First-principles data

hexagonal K3AgF4 (space group P63/mmc, no. 194) by PET-MAD-S 1.6 (machine-learned potential) (remark: doubtful: the cell and its end members may not have kept one structure) -> mixing enthalpy with respect to P63/mmc AgF and P63/mmc KF 40.12 meV atom⁻¹